monoclinic K2NaTlO3 in P21/c by r2SCAN with spin–orbit coupling → energy separation of the spin-split valence bands 0.00 meV, valence-band linear Rashba/Dresselhaus spin-splitting coefficient 0.00 eV Å, conduction-band spin splitting 0.00 meV, SOC-induced spin-splitting parameter α (conduction band) 0.00 eV Å
Na3PaI2Cl6 in C2/m by r2SCAN with spin–orbit coupling → energy separation of the spin-split valence bands 0.00 meV, valence-band linear Rashba/Dresselhaus spin-splitting coefficient 0.00 eV Å, conduction-band spin splitting 0.00 meV, SOC-induced spin-splitting parameter α (conduction band) 0.00 eV Å
PbGa2Se2S2 in Cccm by r2SCAN with spin–orbit coupling → energy separation of the spin-split valence bands 0.00 meV, valence-band linear Rashba/Dresselhaus spin-splitting coefficient 0.00 eV Å, conduction-band spin splitting 0.00 meV, SOC-induced spin-splitting parameter α (conduction band) 0.00 eV Å
triclinic C16H20CaO12P2 in P-1 by r2SCAN with spin–orbit coupling → energy separation of the spin-split valence bands 0.00 meV, valence-band linear Rashba/Dresselhaus spin-splitting coefficient 0.00 eV Å, conduction-band spin splitting 0.00 meV, SOC-induced spin-splitting parameter α (conduction band) 0.00 eV Å